{"compound": "AlCNbZr (10-10) surface", "space_group": "P-3m1", "system": "8.3 Å thick layer", "method": "HSE", "theoretical E_gap [eV]": 0.00}
{"compound": "BrF2KPb (1 0 0) surface", "space_group": "Cmcm", "system": "8.9 Å thick layer", "method": "GGA-PBEsol", "ionization potential [eV]": 6.20}
{"compound": "La6Ir2PtNi", "space_group": "R3", "system": "Pd substituting for Pt, 1 in 4", "method": "HSE", "remark": "doubtful: it includes the strain energy of another functional's geometry", "energy of substitution [eV]": 0.72}
{"compound": "Ba8Au5Ag", "space_group": "I-4", "method": "GGA-PBEsol", "electronic DOS in a window of about ±0.4 eV centered on the Fermi energy [states/eV per atom]": 0.789}
{"compound": "LuO8ScTa2", "space_group": "P2", "system": "neutral O vacancy defect (next to 1 Lu, 1 Sc and 1 Ta), 24-atom supercell, referenced to the pure elements", "method": "r²SCAN", "formation enthalpy [eV]": 7.21}
{"compound": "Ge4Si", "space_group": "C2/m", "experiment": "Ge0.8Si0.2 (alloy, Fd-3m): band gap = 0.86 eV (single crystal)", "method": "HSE06@PBE", "theoretical width of the largest electronic gap close to EF [eV]": 0.928, "theoretical energy gap between occupied and unoccupied states [eV]": 0.928}
{"compound": "C2Hf3N3Ti2", "space_group": "R-3m", "system": "neutral C vacancy defect, periodic cell with 40 atoms", "method": "r2SCAN+SOC", "electronic DOS in a window of about ±0.4 eV centered on the Fermi energy [states/eV per atom]": 0.310}
{"compound": "VZn7", "space_group": "Fm-3m", "system": "neutral Zn-on-V antisite, 32-atom cell", "method": "r2SCAN+D3(BJ)-ATM", "electronic DOS in a window of about ±0.4 eV centered on the Fermi energy [states/eV per atom]": 0.375, "near-EF spin polarization [%]": 5.34, "largest local magnetic moment (spin contribution) [μ_B]": 1.569}
{"compound": "Ge2O6SnZn", "space_group": "R3", "system": "neutral Sn vacancy defect, periodic cell with 40 atoms", "method": "MS-B86bl", "electronic DOS in a window of about ±0.4 eV centered on the Fermi energy [states/eV per atom]": 0.021}
{"compound": "Pb2CdS2Se", "space_group": "P1", "system": "(010) surface, 8.4 Å film", "method": "GAM", "ionization potential [eV]": 4.87}
{"compound": "Hf2Se10Sn2Zr", "space_group": "P-3m1", "method": "HSE06+D3(BJ)", "theoretical width of the largest electronic gap close to EF [eV]": 1.106, "theoretical energy gap between occupied and unoccupied states [eV]": 1.106}
{"compound": "Sc6Se5Zn (0 1 0) surface", "space_group": "C2/m", "system": "17.2 Å thick layer", "method": "r²SCAN", "electron work function [eV]": 2.92}
{"compound": "Cd2MgSe3", "space_group": "C2/m", "system": "substitutional Ga on the Cd site (site 1 of 3), 1 in every 12 substituted", "method": "r²SCAN", "a-axis length [Å]": 13.17, "b lattice parameter [Å]": 3.967, "lattice parameter c [Å]": 11.21, "average distance from the impurity site to the 6 nearest atoms [Å]": 2.725, "volumetric strain based on volume per atom [%]": -0.636}
{"compound": "V8W (1 0 0) surface", "space_group": "I4/mmm", "system": "8.9 Å thick layer", "method": "GGA-PBEsol", "γ_surf [J/m²]": 2.83}
{"compound": "B5N3P2", "space_group": "R3m", "system": "neutral P-on-B antisite (site 3 of 5), periodic cell with 40 atoms", "method": "r²SCAN", "remark": "doubtful: the result may have an error that comes from the set-up or the analysis", "mean radial shift ⟨Δr⟩ of the defect's first neighbours (negative if inward) [Å]": 0.323}
{"compound": "CrKS2 (11-20) surface", "space_group": "P-3m1", "system": "3.6 Å thick layer", "method": "r²SCAN", "electron work function [eV]": 3.47}